DFT results

We ran rVV10 on IF (P21/c) and found that its wavenumber of the lowest-lying optical phonon at the Brillouin zone centre (negative if imaginary) is 15.58 cm^-1.

When trigonal Zn$_3$Se$_2$Te (P3m1) is calculated with Stillinger-Weber (force field), the V/N is 24.7 Å3/atom.

When orthorhombic GeSiC (Imm2) (uniaxial strain ε = +1.5% along [100]) is calculated with r2SCAN+rVV10, the V/N is 14.3 Å3/atom.

We ran HSE06 on tetragonal SnGe$_2$SiS$_8$ (P$\bar{4}$) and found that its theoretical minimum direct band gap is 3.650 eV.

We ran PET-OMat-S (machine-learned potential) on PtGeSi (P-62m) and found that its formation energy per atom is -0.15 eV atom⁻¹.

When triclinic TlClBr$_2$ (P1) is calculated with HSE06+D3(BJ), the theoretical minimum direct band gap is 2.739 eV, the G$_{VRH}$ is 6.98 GPa, the modulus of elasticity (Hill average) is 18.17 GPa and the VRH Poisson's ratio is 0.300.

We ran DD-PBE0 on Ca3GeO5 (P-43m) (on the lattice of Sr3GeO5) and found that its theoretical minimum direct band gap is 4.849 eV.

We ran HSE06 on triclinic Hg$_6$S$_2$TeSe$_3$ (P1) and found that its V/N is 29.2 Å3/atom.

We ran HSE06 on CrMo3Ru2 (R-3m) (-2.4% biaxial strain in the (11-20) plane) and found that its density of states within about 0.2 eV of the Fermi energy is 0.494 states/eV per atom, its elastic strain energy is 25.71 meV/atom and its half-trace of the in-plane stress tensor (compression negative) is -12.30 GPa.

We ran GAM on Na2CsNbO4 (I-42m) and found that its bulk modulus is 37 GPa.

When monoclinic K$_2$HgBr$_4$ (C2/m) is calculated with PBEsol, the average electronic part of the relative permittivity is 3.746 and the orientationally averaged refractive index in the long-wavelength limit is 1.935.

When monoclinic ordered Al$_{0.5}$Ga$_{1.5}$Se$_3$ (Cm) is calculated with PBEsol, the isotropic aggregate V$_P$ is 3.232 km s⁻¹, the v$_t$ (polycrystal) is 1.849 km s⁻¹ and the θ$_D$ from elastic constants is 202.7 K.

We ran HSE06@PBE on trigonal ordered Cd$_{0.5}$Hg$_{0.5}$S (P3m1) (-1.2% (0001) biaxial strain) and found that its theoretical bandgap energy is 1.14 eV.

We ran r2SCAN+SOC on tetragonal CdHg$_3$Tl$_4$Cl$_4$ (I$\bar{4}$2m) (remark: doubtful: it includes the strain energy of another functional's geometry) and found that its mixing energy relative to HgTlCl and CdTlCl in the P4/nmm structure is -4.971 meV/atom.

We ran PBEsol on ThCr2Si2-type SrCo$_2$Si$_2$ (-1% (001) biaxial strain) and found that its V/N is 15.8 Å3/atom.

We ran PBEsol on rhombohedral ordered Hg$_{0.5}$Zn$_{0.5}$Se (R3m) (remark: without LO-TO splitting) and found that its highest Γ-point phonon frequency is 221 cm^-1.

When Pb7SSe5Te (R3m) is calculated with PBEsol, the V/N is 28.6 Å3/atom.

We ran optPBE-vdW on monoclinic Rb$_2$Hg$_2$TeSe (C2/m) and found that its V/N is 43.8 Å3/atom.

We ran LDA on Mg5Pd (P4/mmm) and found that its wavenumber of the lowest-lying optical phonon at the Brillouin zone centre (negative if imaginary) is 85.58 cm^-1.

When hcp Hf (P63/mmc) (+0.5% biaxial strain in the (10-10) plane) is calculated with PET-MAD-S 1.6 (machine-learned potential), the elastic strain energy is 0.634 meV/atom and the half-trace of the in-plane stress tensor (compression negative) is 0.896 GPa.

When rhombohedral Ir$_4$As$_4$TeSe$_3$ (R3) is calculated with PBEsol, the static relative permittivity is 22.9.

We ran LDA on orthorhombic MgScPt (Cmcm) (-4.5% (001) biaxial strain) and found that its density of states within about 0.2 eV of the Fermi energy is 0.643 states/eV per atom.

When Hg6ZnS2Se5 (R3m) is calculated with PET-MAD-S 1.6 (machine-learned potential), the wavenumber of the lowest-lying optical phonon at the Brillouin zone centre (negative if imaginary) is 13.98 cm^-1.

We ran PBEsol on MgBi2O6 (P42/mnm) (-1% biaxial strain in the (001) plane) (remark: without LO-TO splitting) and found that its highest Γ-point phonon frequency is 656 cm^-1.